Calculated properties

With r2SCAN, we obtain for ScTa2Fe9 (R-3m) a plasma frequency of 2.89 eV, a vF,rms of 3.11 ×10⁵ m/s, a ρ·λ of 19.8 ×10⁻¹⁶ Ω m², a plasma frequency along the direction where it is lowest of 2.34 eV, a maximum plasma frequency of 3.13 eV and a resistivity–mean free path product along the best axis of 17.2 ×10⁻¹⁶ Ω m².
Calculations on LiGe2N3 (Cmc21) with r2SCAN + spin-orbit coupling yield a valence-band spin splitting Δv of 3 meV and a CB spin splitting of 0.00 meV.
Calculations on CaTi2O4 (I41/a) with r2SCAN+U yield a single-crystal elastic constant C16 of 4.0 GPa.
Calculations on SrPtCuGa2 (P4/nmm) with r2SCAN yield a calculated band gap including spin-orbit coupling of 0.00 eV.